DFT results

* CaSb2Zr [Cm, no. 8]: r²SCAN+rVV10 mean density of states in a window of roughly ±0.4 eV centred on EF 0.292 states/eV per atom
* NbSiW [Pnma, no. 62]: HSE06 hybrid DFT mean density of states in a window of roughly ±0.4 eV centred on EF 0.479 states/eV per atom, polycrystalline shear modulus in the Voigt-Reuss-Hill approximation 115.1 GPa, Young's modulus (Voigt–Reuss–Hill average) 298.8 GPa, Hill-averaged Poisson ratio 0.298, longitudinal acoustic velocity (polycrystalline average) 6.041 km/s, speed of sound (shear waves, polycrystal) 3.240 km/s
* AuCuLa2Sn2Zn4 [Amm2, no. 38]: WC mean density of states in a window of roughly ±0.4 eV centred on EF 0.415 states/eV per atom
* AgAuCa2Co2Ge4 [C222, no. 21]: HSE06 hybrid DFT (remark: not the ground state) mean density of states in a window of roughly ±0.4 eV centred on EF 0.284 states/eV per atom, electron spin polarization in an energy window around EF -3.54 %, largest on-site spin moment 2.016 μB
* Ag2O2S [Fdd2, no. 43]: TM mean density of states in a window of roughly ±0.4 eV centred on EF 0.422 states/eV per atom
* MnNi2Pt2 [C2/m, no. 12]: GGA-PBEsol mean density of states in a window of roughly ±0.4 eV centred on EF 1.394 states/eV per atom, electron spin polarization in an energy window around EF -4.27 %, highest Γ-point phonon frequency of the simulation cell 315.6 cm⁻¹, largest on-site spin moment 2.830 μB
* Mo3S6Te2Ti [P3m1, no. 156], keeping the ZrMo3S6Te2 lattice: BEEF-vdW mean density of states in a window of roughly ±0.4 eV centred on EF 0.267 states/eV per atom, largest on-site spin moment 0.083 μB
* C2GeTi3 MAX phase, +0.8% (0001) biaxial strain: r2SCAN meta-GGA mean density of states in a window of roughly ±0.4 eV centred on EF 0.314 states/eV per atom, total energy per atom referenced to zero strain 2.010 meV atom⁻¹, half-trace of the in-plane stress tensor (compression negative) 3.289 GPa
* Rh5Sc [Cmmm, no. 65]: GGA-PBEsol mean density of states in a window of roughly ±0.4 eV centred on EF 1.152 states/eV per atom, highest Γ-point phonon frequency of the simulation cell 259.3 cm⁻¹
* Ga3Hf4Si5 [Cm, no. 8]: r²SCAN+SOC mean density of states in a window of roughly ±0.4 eV centred on EF 0.306 states/eV per atom
* BaCaSb [P4/nmm, no. 129]: vdW-DF3-opt1 (remark: doubtful: the average over energy may be far from the value at the Fermi level itself, and can even change the other way) mean density of states in a window of roughly ±0.4 eV centred on EF 1.158 states/eV per atom
* GaNTi3 [Pm-3m, no. 221]: GGA-PBEsol mean density of states in a window of roughly ±0.4 eV centred on EF 1.044 states/eV per atom, highest Γ-point phonon frequency of the simulation cell 670.1 cm⁻¹
* Se2Te6TiZr3 [P2/m, no. 10], +1% (001) biaxial strain: r2SCAN meta-GGA mean density of states in a window of roughly ±0.4 eV centred on EF 0.298 states/eV per atom
* WAl5 [R-3c]: MS1 mean density of states in a window of roughly ±0.4 eV centred on EF 0.264 states/eV per atom
* SiW [Amm2, no. 38]: OFR2 mean density of states in a window of roughly ±0.4 eV centred on EF 0.347 states/eV per atom
* AlGeTa4 [I422, no. 97]: r²SCAN-L mean density of states in a window of roughly ±0.4 eV centred on EF 0.607 states/eV per atom
* L12 VNi3 [Pm-3m]: DFT-LDA mean density of states in a window of roughly ±0.4 eV centred on EF 1.252 states/eV per atom, electron spin polarization in an energy window around EF 46.46 %, largest on-site spin moment 0.834 μB
* Ru2CuAl3 [P4/mmm]: DFT-LDA mean density of states in a window of roughly ±0.4 eV centred on EF 0.414 states/eV per atom
* Ca2PtGaO6 [R-3]: r²SCAN+D3(BJ)-ATM mean density of states in a window of roughly ±0.4 eV centred on EF 0.464 states/eV per atom
* AuCaSnZn2 [Fmm2, no. 42]: GGA-PBEsol mean density of states in a window of roughly ±0.4 eV centred on EF 0.430 states/eV per atom
* Se3Sn2Te5W2 [Pm, no. 6]: optB88-vdW mean density of states in a window of roughly ±0.4 eV centred on EF 0.379 states/eV per atom
* IrMnRhTa [Pmmm, no. 47]: HSEsol (remark: doubtful: it relaxed to a cell whose proportions differ from the given one's by over 8%) mean density of states in a window of roughly ±0.4 eV centred on EF 0.320 states/eV per atom, electron spin polarization in an energy window around EF -68.73 %, highest Γ-point phonon frequency of the simulation cell 264.7 cm⁻¹, largest on-site spin moment 4.070 μB, enthalpy of mixing ΔH_mix from the P4/mmm end members TaMnIr2 and TaMnRh2 -5.413 meV atom⁻¹
* AgCa8Cu3 [P422, no. 89]: GGA-PBEsol (remark: doubtful) mean density of states in a window of roughly ±0.4 eV centred on EF 0.782 states/eV per atom
* SrGaSi [P-6m2]: r²SCAN+rVV10 mean density of states in a window of roughly ±0.4 eV centred on EF 0.330 states/eV per atom